Simulation summary

Within r²SCAN+rVV10//rev-vdW-DF2, atomic H adsorbed on Al/Rh-terminated RhAl(110) precovered with 6.9 Cl per nm² (1.01 nm² cell) (remark: the same calculation in rev-vdW-DF2 missed its lab check on clean surfaces) is found to have an E$_{form}$ (ref. H$_{2}$(g)) of -0.46 eV and an adsorption energy difference from the bare surface (positive if weaker) of 0.15 eV.
Within DFT-HSE06, the (In$_\text{Ga}$–Mn$_\text{Ga}$) defect complex in gallium mononitride (charge +2, spin 1, about C1 symmetry, nucleus: Ga with 4 N at 1.92 to 2.03 Å, 3.19 Å from the atom with the most spin) (remark: the isotropic part lacks core polarization) is found to have a ⁶⁹Ga principal hyperfine coupling constant (smallest in magnitude) of 23.3 MHz, a ⁶⁹Ga principal hyperfine coupling constant (second largest in magnitude) of 23.6 MHz and a largest-magnitude principal value of the ⁶⁹Ga hyperfine tensor of 28.7 MHz.
acetylacetone (enol) adsorbed on fluorinated wurtzite ZnO(0001), with 5.6 bridging F per nm² (adsorbed as the whole molecule, 0.92 per square nanometre) was studied in HSE06-D3//r²SCAN+rVV10 (remark: not checked against measurements; the slab has an unscreened polarization field; a bond of the surface opens), where its adsorption energy E$_{ads}$ (negative = exothermic) equals -1.71 eV.
Within HSE06 on r²SCAN geometries, an O atom (bonded to 1 Ga and 2 Zn; 2.97 Å from the defect) at interstitial H (charge +1; as a hydroxyl; nearest metals Ga at 2.4 Å, Ga at 2.4 Å, Zn at 2.5 Å, Zn at 2.6 Å and Zn at 2.9 Å) in amorphous gallium-zinc oxide (1:1 Ga:Zn) (remark: such values missed their lab check; a learned potential made the glass) is found to have a NQCC C_Q for ¹⁷O of 3.38 MHz.
Within r²SCAN+rVV10, a wurtzite-structured Al$_{0.86}$Sc$_{0.14}$N(0001) thin film with nitrogen-terminated MoN(0001) top and bottom electrodes shorted together (8 cation planes thick, ordered alloy with zigzag chains of the rarer cation, NiAs-type MoN strained to fit the film, abrupt single-domain model, planes numbered from the interface P points away from) (remark: not checked against measurements; an electrode reconstructed) is found to have a DOS at the Fermi level in cation layer 1 of 0.0072 per eV per cation, a DOS at the Fermi level in cation layer 2 of 0.011 per eV per cation, a DOS at the Fermi level in cation layer 3 of 0.0014 per eV per cation, a DOS at the Fermi level in cation layer 4 of 0.00020 per eV per cation, a DOS at the Fermi level in cation layer 5 of 0.00016 per eV per cation and a DOS at the Fermi level in cation layer 6 of 0.00029 per eV per cation.
The reaction La-O + NH3 → La-NH2 + H-O of one molecule with one La-O bond in La$_{2}$Si$_{2}$O$_{7}$ with an amorphous structure (3 typical bonds, averaged) was studied in rev-vdW-DF2 on r²SCAN+rVV10 geometries (remark: barely checked against measurements; a learned potential made the glass; probably about 0.2 eV too low, to judge by coupled cluster on molecules; the search is unsure in glasses with a metal; at some sites the attacked bond doesn't fully break; a higher saddle may lie on the way; at some sites it includes a lasting rearrangement of the glass; at some sites a higher saddle may lie on the way), where its transition state energy E$_{TS}$ (referenced to the free gas and pristine glass) equals 1.68 eV.
Within rev-vdW-DF2, the reaction Si2Cl6* → SiCl2SiCl3* + Cl* on Si-terminated PtSi(011) (axes b < a < c) precovered with 5.7 Cl per nm² (supercell area of 1.58 nm²) (remark: this method missed its lab check on clean surfaces' barriers; the surface itself rearranges; DFT didn't follow the whole path) is found to have an activation energy (E$_{a}$) relative to the adsorbed reactant state of 2.19 eV and an E$_{TS}$ − E(gas-phase reactant) of 1.86 eV.
Se on S's site in free-standing monolayer SnS (puckered) was studied in r²SCAN+rVV10, where its most stable charge state for E$_{F}$ at midgap equals 0.00 e.
Within r²SCAN on HSE06 geometries, the (Mg$_\text{Si}$–P$_\text{C}$) defect complex in 4H-carborundum (4H polytype, charge +2, spin 3/2, on the quasi-cubic site of C and the quasi-cubic site of Si, about C3v symmetry, nucleus: C with 4 Si at 1.87 to 1.90 Å, 2.85 Å from the atom with the most spin, mean of 6 alike) is found to have a spin density integrated over the atom's Voronoi cell of 0.066 electrons.
The (Sc$_\text{Hf}$–Cu$_\text{i}$) defect complex in monoclinic hafnium(IV) oxide (total magnetic moment 0 μB for q = +2 and 1 μB for q = +1) was studied in DD-r²SCAN (remark: such values missed their lab check), where its vertical emission energy for radiative electron capture at charge state +2 equals 4.23 eV and its E$_{abs}$ for electron photoemission to the conduction band from q = +1 (vertical) equals 6.45 eV.
A surface Cu atom (bonded to 9 Cu, and to Al of the adsorbate; level with the adsorbate-free surface's top heavy atom; one of 2 alike) beside the adsorbed product of the step AlHMe2 → AlMe2* + H* on bare (111)-oriented copper surface (θ = 1.14 nm⁻²) was studied in r²SCAN ΔSCF on r²SCAN+rVV10 geometries (remark: its lab check passed, but had no case like this; the product may have lower forms), where its Cu 2p3/2 core-level binding energy relative to E$_{F}$ (calibrated against one experimental peak) equals 932.69 eV, its Cu 2p3/2 BE shift from the substrate signal equals -0.12 eV, its initial-state contribution to the Cu 2p3/2 core-level shift relative to the substrate peak equals -0.20 eV and its final-state component of the Cu 2p3/2 CLS (referenced to the substrate line) equals 0.08 eV.
Within ωB97M-V//r²SCAN+rVV10, the ligand transfer F* + BCl3 → Cl* + BFCl2, which hands Cl to a top Al atom (originally bonded to 3 N and 3 F) on 3/4-ML F-covered AlN(0001) (ML = one F per top Al) (1.33 nm² supercell) (remark: not checked against measurements; the polar slab has an unscreened field) is found to have a pre-reaction adsorption energy, negative for a bound state of -2.16 eV, a ΔE (separated reactants → separated products) of -0.59 eV, an energy of reaction from the isolated reactants to the adsorbed products, without desorption of -2.40 eV and a desorption energy (E$_{des}$) of the gas-phase product of 1.80 eV.
Within ωB97M-V//ωB97X-D3(BJ), the gas-phase dissociation MnCp(CO)2(CNMe)⁻ → MnCp(CO)2⁻ + CNMe (CNMe: methyl isocyanide) (remark: not checked against measurements; the double hybrid and the other functionals disagree; the ion is at best metastable; a dipole-bound anion wouldn't show in this basis) is found to have a 0 K dissociation energy of 0.38 eV.
one Hf atom on substrate-free monolayer 1H-MoTe$_{2}$ with an isolated O_Te point defect in the top Te sublayer (landing site for approach from below) was studied in r²SCAN+rVV10 (remark: this method missed its lab check; the atom pulls one of the sheet's from its place), where its height relative to the layer mid-plane (negative below) equals -3.57 angstrom.
An O atom (bonded to 1 Al at 1.75 Å and 2 Zr at 2.09 to 2.13 Å; 2.3 Å from the defect's centre; 0.4 Å into the amorphous Al2O3 from the interface) at an O vacancy (charge 0; 2.0 Å into the amorphous Al2O3 from the interface) in a stack of a-ZrO$_{2}$/a-Al$_{2}$O$_{3}$ stack was studied in r²SCAN ΔSCF on HSE06 geometries (remark: atoms' shifts narrowly missed their lab check; one small model of the interface; includes this model's interface dipole), where its O 1s binding energy shift relative to the average inside the defect-free amorphous ZrO$_{2}$ equals 0.58 eV.
cubic ZnS (F-43m) with Br on 1.56% of the S sites (4.0×10²⁰ cm⁻³) (periodic array of neutral dopants, at the undoped r2SCAN lattice, no spin-orbit coupling) was studied in DFT-r2SCAN (remark: not checked against measurements), where its E$_{F}$ − E$_{C}$ (undoped host with the same number of electrons in jellium) equals 0.733 eV.
Within optB88-vdW on rev-vdW-DF2 geometries, an ordered monolayer of the carboxylic acid C7H6O2 (R-COOH → RCOO* + ½ H2, R = phenyl) on bare NiAl(110) (4.33 molecules per nm², 2 per cell) (remark: not checked against measurements; noisy by about 0.05 eV) is found to have a work function of the bare surface of 4.88 eV.
Within PBEsol ΔSCF on r²SCAN+rVV10 geometries, a C atom (in a molecule with no bond to the surface; bonded to H, O and 2 C) of intact adsorbed AlMe2(OiPr) on Ru(0001), with a full layer of H in fcc hollows (coverage 0.99 per nm²) (remark: its lab check passed, but had no case like this; at best metastable, as a reacted form is lower) is found to have a C 1s core-level binding energy relative to E$_{F}$ (calibrated against one experimental peak) of 285.29 eV.
Within binary-encounter-Bethe (BEB) theory on G0W0 levels//ωB97X-D3(BJ), gaseous WCl (name: tungsten monochloride) (remark: not checked against measurements) is found to have a maximum total ionisation cross section by electron impact of 10.7 Å² and an electron energy at the peak of the ionisation cross section of 60 eV.
Within r²SCAN+rVV10, a polar o-phase (Pca21) Hf$_{0.5}$Zr$_{0.5}$O$_{2}$ (011) film with 8 layers of metal ions and vacuum on both sides (4 H$_{2}$O adsorbed for every 37 Å² of each face, alternately stacked Hf and Zr planes, polar direction parallel to c) (remark: not checked against measurements; the bare film is only metastable; some molecules are loosely bound and turn easily; sensitive to the arrangement of H) is found to have an ionisation potential shift relative to the clean slab (measured from the bulk valence band maximum, averaged over the two faces) of -0.40 eV.
Ge on S's site in galena (PbS) (Fm-3m) (in the growth that favours it most, with chemical potentials relative to the elements of 0 eV for Ge and -1.34 eV for S) was studied in r²SCAN+rVV10 with HSE06 band edges (remark: not checked against measurements), where its defect formation energy at the valence band maximum (q = +2) equals 2.39 eV.
the dissociation of adsorbed Ir(CH$_{2}$CHCH$_{2}$)$_{3}$ into adsorbed Ir(CH$_{2}$CHCH$_{2}$)$_{2}$(CH$_{2}$CCH$_{2}$) and H on CH$_{2}$CHCH$_{2}$-precovered Ir(111) (3.1 CH$_{2}$CHCH$_{2}$ per nm²) (supercell area of 1.61 nm²) was studied in harmonic transition-state theory on RPBE//rev-vdW-DF2 (remark: any barrier to entering the layer is left out; may be too fast, as any rise to the separated fragments isn't counted), where its base-10 logarithm of the reaction probability per incident gas molecule at 300 °C, if not blocked by the layer equals -27.8.
Within rev-vdW-DF2, CH$_{3}$NCH on θ-CuAl$_{2}$(101), Al/Cu termination is found to have a net adsorbate charge (Bader partitioning of the electron density) of -1.16 e, a ΔWF on adsorption, 1.41 nm² per adsorbate of -0.47 eV and a maximum harmonic vibrational wavenumber of the adsorbate of 3019 cm⁻¹.
Within PBEsol ΔSCF on r²SCAN+rVV10 geometries, a Cl atom (bonded to Al, and to Zr of the surface; accepting an H bond from O) of intact adsorbed AlMe2Cl on hydroxyl-covered monoclinic ZrO$_{2}$($\bar{1}$11) with a bridging OH density of 4.5 × 10¹⁴ cm⁻² (θ = 0.75 nm⁻²) (remark: its lab check passed, but had no case like this; partly dissociated, with a bond stretched by over 18%; a bond of the surface opens) is found to have a Cl 2p3/2 BE (vs. E$_{vac}$ of the adsorbate-free surface, one-point calibration to experiment) of 202.78 eV.
Co$_\text{i}$ in sapphire (aluminum(III) oxide) (charge +1, spin 1, about S6 symmetry, nucleus: Co with 6 O at 2.05 Å and 2 Al at 2.18 Å, part of the defect and with the most spin) was studied in DD-PBE0 on HSE06 geometries (remark: not checked against measurements), where its ⁵⁹Co NQCC equals 14.8 MHz.
Randomly placed Pd atoms on Mo sites in molybdenum (#229) (defect-to-lattice-site ratio 3.0:100) was studied in DFT-PBEsol, where its ρ equals 10.5 g/cc and its (V − V$_{perfect}$)/V$_{perfect}$ at equal number of lattice sites (uncertainty ≥ 0.5 pp) equals -0.2 %.
Within r²SCAN with HSE06 band edges + a polaron self-interaction correction, B on Ga's site in GaAl7N8 (Cm) (an ordered alloy) (remark: such peaks were too low in GaN) is found to have a vertical emission energy for radiative electron capture by the +1 state of 3.13 eV.
The band of the umbrella of CH3 bonded to In (2 modes per cell) at the reacting site after the step InMe3 → InMe2* + Me* on bare Rh(111) (1.0 nm² cell) was studied in rev-vdW-DF2 (remark: not checked against measurements; the product may have lower forms), where its infrared intensity I$_{⊥}$ (per cell, field perpendicular to the surface plane) equals 18 km/mol.
an O vacancy near the HfO$_{2}$/SiO$_{2}$/Si$_{0.75}$Ge$_{0.25}$(001) interface (Si$_{0.75}$Ge$_{0.25}$ strained to Si) (0.3 Å into the Si0.75Ge0.25 from interface 1, the upper (001) face of Si0.75Ge0.25 against SiO2, total charge 0, reaction: Si-Si + H2S → Si-SH + H-Si) was studied in HISS (remark: one path at one site in one model; an end point may not be fully relaxed; more than one step, with one saddle converged; the path dips below its end; not checked against measurements), where its energy of the transition state relative to the final state equals 0.71 eV.
A vanadium-on-W substitution in tungsten silicide (#139) (rich limits from the elemental reference phases or the onset of spontaneous vacancy formation, neglecting secondary compound phases) was studied in PBEsol on r²SCAN geometries (remark: not checked against measurements; may not be converged with the cell's size), where its V impurity formation energy in the W-rich limit, referenced to bulk V equals -0.45 eV and its V impurity formation energy in the Si-rich limit, referenced to bulk V equals -1.79 eV.
Within DFT-PBEsol, the band of the O-H stretch of OH bonded to Ga (2 modes per cell) at the reacting site after the step O-H* + MoO2Cl2 → O-MoO2Cl* + HCl on (110) face of GaAs whose topmost Ga atoms each carry one OH and whose topmost As atoms each carry one H (1.4 nm² surface cell) (remark: the product may have lower forms) is found to have a mean length of the bonds involved in the stretch of 0.975 angstrom.
Within HSE06 + one-dimensional multiphonon theory, the (Bi$_\text{Si}$–Cl$_\text{i}$) defect complex in elemental silicon (total magnetic moment 0 μB for q = +2 and 1 μB for q = +1) (remark: one charge is never the lowest (negative U); the pair isn't bound at some charges; from an extrapolated curve; such values missed their lab check badly, and real capture can be far faster) is found to have a hole capture cross section by direct multiphonon emission at 300 K for the defect in charge state +1 of 1.5e-18 cm², a hole capture cross section by direct multiphonon emission at 150 K for the defect in charge state +1 of 3.9e-20 cm², a hole capture cross section by direct multiphonon emission at 450 K for the defect in charge state +1 of 6.4e-18 cm², a nonradiative hole capture coefficient at 300 K, direct multiphonon emission, for a centre initially in charge state +1 of 2.3e-11 cm³/s and a local Arrhenius activation energy of the cross-section for capturing a hole at charge +1, near 300 K of 0.11 eV.